* MgCd2Te2S in Imm2, No. 44: the study of doping limits (r2SCAN+rVV10, against HSE06's band edges) n-type doping limit below the conduction-band bottom -0.18 eV, p-type doping limit above the valence-band top -0.36 eV
* CdZnSn2As4 in I-4, No. 82: the study of doping limits (r2SCAN, against HSE06's band edges) n-type doping limit below the conduction-band bottom -0.66 eV, p-type doping limit above the valence-band top -0.04 eV
* sulvanite-type copper vanadium selenide: the study of doping limits (r2SCAN, against HSE06's band edges) n-type doping limit below the conduction-band bottom 0.07 eV, p-type doping limit above the valence-band top -0.66 eV, higher doping limit 0.07 eV
* Cu2Ga2SeS3 in C2: the study of doping limits (r2SCAN, against HSE06's band edges) n-type doping limit below the conduction-band bottom 0.65 eV, p-type doping limit above the valence-band top -0.26 eV
* Sn2Sb2Te5 in P-3m1, No. 164: the study of doping limits (r2SCAN+rVV10, against HSE06's band edges) n-type doping limit below the conduction-band bottom 0.50 eV, p-type doping limit above the valence-band top -0.27 eV, lower doping limit -0.27 eV
* strontium polonide in Fm-3m, No. 225: the study of doping limits (r2SCAN+rVV10, against HSE06's band edges) n-type doping limit below the conduction-band bottom -1.19 eV, p-type doping limit above the valence-band top -0.55 eV
* GaGe2Sb in I-42d, No. 122: the study of doping limits (r2SCAN+rVV10, against HSE06's band edges) n-type doping limit below the conduction-band bottom 0.41 eV, p-type doping limit above the valence-band top -0.39 eV
* In2AsP in P-4m2, No. 115: the study of doping limits (r2SCAN+rVV10, against HSE06's band edges) n-type doping limit below the conduction-band bottom -1.05 eV, p-type doping limit above the valence-band top -0.52 eV, lower doping limit -1.05 eV
* Cd4BeTe5 in I-4, No. 82: the study of doping limits (r2SCAN+rVV10, against HSE06's band edges) n-type doping limit below the conduction-band bottom 0.20 eV, p-type doping limit above the valence-band top -0.37 eV, higher doping limit 0.20 eV
* Cu4HfTe4 in I-42m, No. 121: the study of doping limits (r2SCAN, against HSE06's band edges) n-type doping limit below the conduction-band bottom 1.14 eV, p-type doping limit above the valence-band top 0.02 eV
* LaAsTe in Pnma, No. 62: the study of doping limits (r2SCAN, against HSE06's band edges) n-type doping limit below the conduction-band bottom -0.71 eV, p-type doping limit above the valence-band top -0.37 eV, lower doping limit -0.71 eV
* InAsS3 in Cmc2_1, No. 36: the study of doping limits (r2SCAN+rVV10, against HSE06's band edges) n-type doping limit below the conduction-band bottom 0.632 eV, p-type doping limit above the valence-band top 0.26 eV